DFT results

BLYP run on CaRhF6 in No. 148 finished: calculated largest Eg near the Fermi energy = 2.256 eV, calculated energy of the lowest unoccupied state relative to the highest occupied state = 0.000 eV
r2SCAN run on Cd2HgZn2S5 in Cm, neutral Cd vacancy (site 2 of 2), 30-atom cell, from the pure elements finished: defect formation energy = 4.26 eV